Simulation summary

| compound | symmetry | theory | result | measured |
|---|---|---|---|---|
| chalcopyrite-type AgFeS₂ | - | DFT (r2SCAN) | hole mass in the heaviest direction 1.48 mₑ; holes' distance to the next band at their edge 0.12 eV; electrons' least distance to the next band, among the states near their edge 0.17 eV; holes' least distance to the next band, among the states near their edge 0.01 eV | - |
| Lu4N2Se3 | C2/m | r2SCAN+rVV10 | hole mass in the heaviest direction 4.23 mₑ; holes' distance to the next band at their edge 0.99 eV; electrons' least distance to the next band, among the states near their edge 1.03 eV; holes' least distance to the next band, among the states near their edge 0.46 eV; limited density-of-states mass of the electrons 1.27 mₑ | - |
| NSi | Cmc2₁ | DFT (r2SCAN) | hole mass in the heaviest direction 1.69 mₑ; holes' distance to the next band at their edge 1.79 eV; electrons' least distance to the next band, among the states near their edge 1.83 eV; holes' least distance to the next band, among the states near their edge 1.72 eV | - |
| GaLiN₂Sr | P2/m | r2SCAN+rVV10 | hole mass in the heaviest direction 15.09 mₑ; holes' distance to the next band at their edge 0.26 eV; electrons' least distance to the next band, among the states near their edge 1.30 eV; holes' least distance to the next band, among the states near their edge 0.17 eV; distance from the electrons' edge to the other spin's 0.00 eV; distance from the holes' edge to the other spin's 0.00 eV | - |
| Ba₂O₆PbW | R-3 | DFT (r2SCAN) | hole mass in the heaviest direction 0.60 mₑ; holes' distance to the next band at their edge 1.62 eV; electrons' least distance to the next band, among the states near their edge 0.32 eV; holes' least distance to the next band, among the states near their edge 1.20 eV; distance from the electrons' edge to the other spin's 0.00 eV; distance from the holes' edge to the other spin's 0.00 eV | - |
| GePSbZn | P222₁ | r2SCAN+rVV10 | hole mass in the heaviest direction 0.41 mₑ; holes' distance to the next band at their edge 0.02 eV; electrons' least distance to the next band, among the states near their edge 0.00 eV; holes' least distance to the next band, among the states near their edge 0.00 eV; distance from the electrons' edge to the other spin's 0.00 eV; distance from the holes' edge to the other spin's 0.00 eV | - |
| K5AgBi2 | R-3m | r2SCAN+rVV10 | hole mass in the heaviest direction 2.99 mₑ; holes' distance to the next band at their edge 0.00 eV; electrons' least distance to the next band, among the states near their edge 1.86 eV; holes' least distance to the next band, among the states near their edge 0.00 eV; mean mass of the heavier carrier 2.29 mₑ; contrast between the electrons' and the holes' directions 1.5 | - |
| LaCd2SbO6 | R3 | DFT (r2SCAN) | hole mass in the heaviest direction 6.97 mₑ; holes' distance to the next band at their edge 0.19 eV; electrons' least distance to the next band, among the states near their edge 2.66 eV; holes' least distance to the next band, among the states near their edge 0.00 eV | - |
| BaCuP₃Si₂ | P2₁/m | r2SCAN+rVV10 | hole mass in the heaviest direction 2.58 mₑ; holes' distance to the next band at their edge 0.88 eV; electrons' least distance to the next band, among the states near their edge 0.59 eV; holes' least distance to the next band, among the states near their edge 0.67 eV; mean mass of the heavier carrier 0.60 mₑ; contrast between the electrons' and the holes' directions 5.2 | - |
| Al₂PbS₄ | Cccm | DFT (r2SCAN) | hole mass in the heaviest direction 2.35 mₑ; holes' distance to the next band at their edge 0.17 eV; electrons' least distance to the next band, among the states near their edge 0.25 eV; holes' least distance to the next band, among the states near their edge 0.08 eV | - |
| Mg₂O₄Sn | Pbam | DFT (r2SCAN) | hole mass in the heaviest direction 3.977 mₑ; holes' distance to the next band at their edge 0.28 eV | - |
| Mg₄RbSb₃ | P4/mmm | r2SCAN+rVV10 | hole mass in the heaviest direction 1.03 mₑ; holes' distance to the next band at their edge 0.45 eV; electrons' least distance to the next band, among the states near their edge 0.86 eV; least vertical distance from the holes' band to the next, near its edge 0.10 eV | - |
| CuLaOSe | P4/nmm | DFT (r2SCAN) | hole mass in the heaviest direction 3.338 mₑ; holes' distance to the next band at their edge 0.00 eV; mean mass of the heavier carrier 0.87 mₑ | CuLaOSe (P4/nmm): hole mass = 1.6 m_e (film, 1.7e+21 carriers per cm³, Mg-doped, degenerate, Drude analysis with Hall data, free-carrier absorption) |
| BiLiTe₂ | I4₁/amd | DFT (r2SCAN) | hole mass in the heaviest direction 0.41 mₑ; holes' distance to the next band at their edge 0.49 eV; electrons' least distance to the next band, among the states near their edge 0.03 eV; holes' least distance to the next band, among the states near their edge 0.00 eV; complexity factor of the electrons in r2SCAN 22.9 | - |
| Te3Cl2 | P21/c | r2SCAN+rVV10 | hole mass in the heaviest direction 1.89 mₑ; holes' distance to the next band at their edge 0.23 eV; electrons' least distance to the next band, among the states near their edge 0.05 eV; holes' least distance to the next band, among the states near their edge 0.00 eV; distance from the electrons' edge to the other spin's 0.00 eV; distance from the holes' edge to the other spin's 0.00 eV | - |
| Ge₂HI | P3m1 | r2SCAN+rVV10 | hole mass in the heaviest direction 2.54 mₑ; holes' distance to the next band at their edge 0.00 eV; electrons' least distance to the next band, among the states near their edge 2.18 eV; holes' least distance to the next band, among the states near their edge 0.00 eV; distance from the electrons' edge to the other spin's 0.00 eV; distance from the holes' edge to the other spin's 0.00 eV | - |